DFT results

## corundum-type In2O3 (space group R-3c), (0001) surface, 7.4 Å film
PBE0@PBE results
calculated band gap: 3.6 eV
measured: bulk In2O3 (corundum (α), R-3c): optical gap = 3.7 eV

## TaNbO5 (space group Cm)
PBE results
remark: doubtful
lattice constant a: 8.601 Å
lattice constant c: 5.849 Å

## Y2PtPdBi2(11-20) surface (space group R3m), 4.7 Å slab
PBE results
ionization potential: 3.2 eV

## NiBi2SnO6 (space group R3), neutral V_Bi center (site 2 of 2), 30-atom host supercell
PBEsol results
mean outward shift of the defect site's first shell of neighbours: 0.216 Å
largest shift of a host atom: 0.408 Å

## VCoNiSi3 (space group R3m), neutral v_V center, 24-atom host supercell
PBEsol results
mean outward shift of the defect site's first shell of neighbours: 0.044 Å
largest shift of a host atom: 0.130 Å

## LaCrAsS (space group P4/nmm)
HSE06 results
largest spin moment on one atom: 3.366 μB

## ordered Hf0.25Zr0.5Ti0.25O2 (space group Amm2)
r2SCAN results
remark: doubtful
hole mass (harmonic mean over directions): 1.740 m_e

## ordered In0.6Al0.4As0.4Sb0.6(100) surface (space group Imm2), 4.4 Å slab
r2SCAN results
remark: doubtful: it includes the strain energy of another functional's geometry
surface energy: 0.5 J/m2